Computed values

With PBE0-D3(BJ)/SMD//B3LYP-D4, we obtain for Si(OSiH3)3–CH3 + HF (aqueous Si–C cleavage, low-k organosilicate cluster model) (explicit solvation by 3 extra waters, 1 molar etchant, direct channel, not via an adduct) (remark: this method missed its lab check) a G_rel of the reactant complex (RC) at 25 °C, with the infinitely separated reactants set to zero of 30.3 kJ mol⁻¹, a Gibbs energy of the transition state relative to the separated reactants (Si-F forms, Si-C breaks and 4 H transfers, 25 °C) of 176.0 kJ/mol and a Gibbs free energy change from the separated reactants to the product complex at 25 °C of -54.5 kJ mol⁻¹.